Simulation summary

Within LDA, rhombohedral CdSnO₃ in R-3 (R-3 ordering, 62% unlike pairs) (remark: doubtful: it includes the strain energy of another functional's geometry) is found to have an energy relative to the R-3 order with 25% unlike pairs of 124.9 meV/atom.